1. a-Hf₂Si₂O₅N₂, reaction Hf-O + HCl → Hf-Cl + H-O of one molecule with one Hf-O bond, at one 2.22 Å bond picked as typical, with the attacked Hf bonded to 4 O and 2 N, and the leaving O to 1 Si and 2 Hf at angles of 93° and 135° to the bond, in the product: r2SCAN+rVV10 (remark: a learned potential made the glass; other bonds change too; the molecule splits at another bond first) d(Hf–O) between the attacked and leaving atoms 2.84 angstrom, Hf(attacked)–Cl(molecule) distance 2.63 angstrom, interatomic distance between the reacting molecule's Cl and the migrating H 4.55 angstrom, separation between the departing oxygen and the hydrogen being transferred 1.01 angstrom